Computed values

BeMg3Se4 in I-42m was studied in vdW-DF3-opt2, where its hole effective mass (harmonic mean over directions) equals 0.471 mₑ.
Within DFT (LDA), Li2Ba2PAs in P-6m2 is found to have a hole effective mass (harmonic mean over directions) of 0.190 mₑ, an arithmetic mean of the Voigt and Reuss shear moduli of 31.74 GPa, a VRH-averaged elastic modulus E of 76.86 GPa, an elastic stiffness constant C11 of 90.27 GPa and an elastic stiffness constant C12 of 20.15 GPa.